Computed values

Cu3Au-type PtCu3, +2% axial strain in the [110] direction / PET-OMAD-S (machine-learned potential) (remark: without LO-TO splitting) / highest zone-center phonon frequency 234 cm⁻¹